Computed values

2H-AlN, point defect Pd_Al, charge +1, spin 1, about C3v symmetry, nucleus: Pd with 4 N at 2.00 to 2.05 Å, part of the defect and with the most spin by HSE06 hybrid DFT (remark: transition-metal guests' couplings missed their lab check; the orbital term is left out, and may be large) -> b(¹⁰⁵Pd) [A∥ = a + 2b] 25.1 MHz
rutile SnO2 (P42/mnm), point defect Pd_Sn, charge -1, spin 1/2, about C2h symmetry, nucleus: Pd with 6 O at 2.03 to 2.19 Å, part of the defect and with the most spin by DD-PBE0 on HSE06 geometries (remark: transition-metal guests' couplings missed their lab check; the orbital term is left out, and may be large) -> b(¹⁰⁵Pd) [A∥ = a + 2b] -39.8 MHz
4H-SiC, point defect Pd_Si, 4H polytype, charge +1, spin 1/2, on the hexagonal site of Si, about C3v symmetry, nucleus: Pd with 4 C at 2.02 to 2.09 Å, part of the defect, 2.09 Å from the atom with the most spin by DD-PBE0 on HSE06 geometries (remark: transition-metal guests' couplings missed their lab check; the orbital term is left out, and may be large) -> b(¹⁰⁵Pd) [A∥ = a + 2b] -32.1 MHz